{"formula": "AuZn3", "sg": "Pm-3m", "xc": "DFT-PBEsol", "incompressibility [GPa]": 118}
{"formula": "AlBN2", "sg": "Pmm2", "xc": "HSE06@PBE", "calculated electronic band gap [eV]": 3.65}
{"formula": "RuCoAl2", "sg": "P4/mmm", "case": "6 GPa", "xc": "DFT-PBEsol", "density of states within about 0.2 eV of the Fermi energy [states/eV per atom]": 0.529, "Fermi velocity averaged over the Fermi surface [10⁵ m/s]": 4.094}
{"formula": "InGaS2", "sg": "Pmn21", "xc": "DFT-PBEsol", "calculated electronic band gap [eV]": 1.34}